Simulation summary

optB88-vdW//r2SCAN+rVV10 predicts that the reaction O-H* + Ru(EtCp)2 → O-Ru(EtCp)* + EtCpH (Ru(EtCp)2 = bis(ethylcyclopentadienyl)ruthenium) at a full inhibitor layer of butyltrihydroxysilane (bound by Si(nBu)(OH)3 + H* → SiC4H11O2* + H2O; 2.8 per nm²) on a-SiO2 (4.1 OH/nm²) (1.45 nm² cell) (remark: not checked against measurements; one patch of a glass that a learned potential made; the slab has a lower form) has a reaction energy from the separated reactants to the adsorbed products of 1.08 eV and a ΔE, separated reactants → separated products of 1.36 eV.

r2SCAN+rVV10 predicts that the perovskite phase of LaAlO3 ((001) film at -1% biaxial strain, space group I4/mcm, pseudocubic axes a ≤ b) (remark: not checked against measurements) has a lattice parameter a of 3.743 Å, a lattice parameter b of 3.743 Å, a cell parameter along the c axis of 3.818 Å, a unit-cell volume per formula unit (V/Z) of 53.49 Å3 and an avg. ∠M–X–M (X = anion linking MX₆ octahedra) of 172.4 °.

r2SCAN molecular dynamics gives the recoil ejection of Au from the surface of bare (111) face of Au (kick along the outward normal to the Au atom, which has 9 Au-Au bonds to the surface and is outermost, 0.87 nm² cell at 0 K, one trajectory after a recoil of 4.587 eV) a peak retarding force on the recoiling gold atom of 1.69 eV/Å, a vertical distance risen by Au at the point of strongest force of 1.77 Å, a polar ejection angle θ as the Au clears the surface of 2 °, a kinetic energy of the outgoing gold atom transverse to the surface normal as it comes free of 0.00 eV, an Ek(slab) when the Au gets clear of the surface of 0.16 eV and a maximum atomic displacement in the slab as the Au atom clears the surface of 0.16 Å.

DFT (PBEsol) gives wurtzite-phase Al0.75Sc0.25N in which 4.17% vacancies on the cation sublattice are compensated by 4.17% vacancies on the nitrogen sublattice (stress-free, one quasi-random Al34Sc12N46 cell, uniform polarization reversal through the layered hexagonal structure) a spontaneous polarization Ps (half the switched charge along c) of 93.3 μC/cm².